{"formula": "gaseous SiFBr2", "case": "name: dibromofluorosilyl radical", "xc": "ωB97M-V//ωB97X-D3(BJ)", "Br 4p character of the added electron's orbital in the geometry-optimised anion [%]": 36, "Si 3s character of the added electron's orbital in the geometry-optimised anion [%]": 31, "Si 3p character of the added electron's orbital in the geometry-optimised anion [%]": 26, "F 2p character of the added electron's orbital in the geometry-optimised anion [%]": 5, "root-mean-square (RMS) radius of the orbital occupied by the extra electron in the geometry-optimized anion [angstrom]": 2.1}
{"formula": "K + Sc system (two neutral atoms in free space)", "case": "different orbitals for different spins, lowest state found", "xc": "scalar-relativistic r2SCAN", "remark": "spin-contaminated, so the true ground state's may differ", "Nα − Nβ at R = 0.5 Å": 0.00}